Pt1 Rh1 (R-3m, No. 166), biaxial ε∥ = -0.8%, (0001) plane
functional: PET-MAD-S 1.6 (machine-learned potential)
lowest zone-center optical phonon frequency (negative if imaginary): 126.7 cm-1

MoTe2, sheet
functional: PW91
average two-dimensional elastic modulus E2D: 77.87 N/m